Computed values

hexagonal Co$_3$N was studied in r2SCAN, where its bulk elastic modulus equals 203 GPa.